DFT results

Si substituted at the Ta position in non-crystalline TaB<sub>2</sub>, mean over sites; RPBE on r2SCAN geometries (remark: not checked against measurements; a learned potential made the glass; only 2 sites gave a value; sites were chosen for an easy hop of the host's atom); vacancy-assisted diffusion activation energy measured from the Ta self-diffusion value (difference of migration barriers, less the binding to the vacancy): -1.79 eV
Ge substituted at the Ta position in non-crystalline Ta<sub>50</sub>Si<sub>20</sub>N<sub>30</sub>, mean over sites; PBEsol on r2SCAN geometries (remark: not checked against measurements; a learned potential made the glass; only 1 site gave a value; sites were chosen for an easy hop of the host's atom); vacancy-assisted diffusion activation energy measured from the Ta self-diffusion value (difference of migration barriers, less the binding to the vacancy): -2.01 eV
Hf substituted at the Ta position in non-crystalline Cu<sub>50</sub>Ta<sub>50</sub>, mean over sites; RPBE on r2SCAN geometries (remark: the same calculation in r2SCAN missed its lab check; a learned potential made the glass; only 1 site gave a value; sites were chosen for an easy hop of the host's atom); vacancy-assisted diffusion activation energy measured from the Ta self-diffusion value (difference of migration barriers, less the binding to the vacancy): -1.15 eV